DFT results

When Cs3K3Te2SSe3 [R3, no. 146] is calculated with SevenNet-0 (machine-learned potential), the E_f is -0.97 eV/atom.

When a (010)-oriented surface of Ag5Sn [Cmmm, no. 65] (film thickness 6.0 Å) is calculated with r2SCAN, the density of electronic states g(E) within roughly 0.2 eV on either side of the Fermi level is 0.368 states/eV per atom.

When a (001)-oriented surface of HfZr5In6 [Immm, no. 71] (film thickness 19.8 Å) is calculated with HSE06, the calculated bandgap energy is 0.00 eV.

When the (010) surface of TaNb2W2Mo [Amm2] (4.5 Å film) is calculated with PBEsol, the density of electronic states g(E) within roughly 0.2 eV on either side of the Fermi level is 1.206 states/eV per atom.

When a nitrogen-for-oxygen substitution (NO) (site 2 of 3) in La2WO6 [P21/c, no. 14] (1 of 24 replaced) is calculated with vdW-DF, the calculated ε(lowest unoccupied) − ε(highest occupied) is 1.245 eV.

When a neutral aluminum monovacancy (VAl) (4-fold site) in BaMgAl2Si [Imm2, no. 44] (supercell size: 25 atoms) is calculated with r2SCAN, the average outward movement of the atoms coordinating the defect site is 0.165 Å and the greatest distance moved by any host atom is 0.236 Å.

When a (010)-oriented surface of GeSi2O6 [C2/c, no. 15] (film thickness 11.1 Å) is calculated with HSE06, the calculated bandgap energy is 4.59 eV.

When a (101)-oriented surface of Cs2TeI4 [I4/mmm, no. 139] (film thickness 12.9 Å) is calculated with r²SCAN+D3(BJ)-ATM, the calculated lowest direct band-gap energy E_dir is 1.922 eV.

We ran TM on a (110)-oriented surface of ordered Ba0.5Ca1.5Ge [Pmc21, no. 26] (film thickness 8.6 Å) and found that its calculated lowest direct band-gap energy E_dir is 0.217 eV.

When a neutral native barium interstitial (Ba_i) in Ba3Zr2TiO9 [P-3m1, no. 164] (30 atoms per supercell, pure elements as reference) is calculated with r2SCAN, the ΔE_f is 8.26 eV.

When an isolated sheet of NaTaBr6 [C2/m, no. 12] (2-layer) is calculated with SG4, the reciprocal of the direction-averaged inverse hole effective mass is 2.425 m_e.

We ran SG4 on a neutral nickel monovacancy (VNi) (6-fold site) in FeNi3P2 [C2/c, no. 15] (supercell size: 24 atoms) and found that its density of electronic states g(E) within roughly 0.4 eV on either side of the Fermi level is 0.518 states/eV per atom.